Calculated properties

With r2SCAN+rVV10, we obtain for (dimethylamino)trimethylsilane adsorbed on pristine NiSi(010) in the Pnma setting, where b is the smallest lattice parameter (1.13 nm² periodic slab model) (remark: the slab has a lower form) a closest N···Si contact, N of the molecule to Si of the surface of 2.02 Å, a maximum adsorption-induced Si–N bond stretching in the molecule of 7 % and a Bader charge of the adsorbate of -0.09 e.
With r2SCAN+rVV10, we obtain for tetrakis(dimethylamido)hafnium adsorbed on amorphous Si2N2O with 1.7 NH2, 3.4 OH and 3.4 NH per nm² (1.18 nm² cell) (remark: crowded by its periodic images; one patch of a glass that a learned potential made; the adsorbed molecule has a nearly broken bond; the slab has a lower form) a closest N···Si contact, N of the molecule to Si of the surface of 1.85 Å, a closest Hf···N contact, Hf of the molecule to N of the surface of 2.29 Å, a closest N···H contact, N of the molecule to H of the surface of 1.61 Å, a maximum adsorption-induced Hf–N bond stretching in the molecule of 21 % and a Bader charge of the adsorbate of 0.03 e.